At the HSE06 hybrid DFT level, the (100) surface of PtNi4Cu4 [I4/mmm] (7.6 Å film) (remark: doubtful) shows a net magnetic moment of 0.45 μB/atom.

According to HSE06 hybrid DFT, a hexagonal IrCo3(11-20) slab [P-6m2] (6.4 Å film) has a net magnetic moment of 1.67 μB/atom.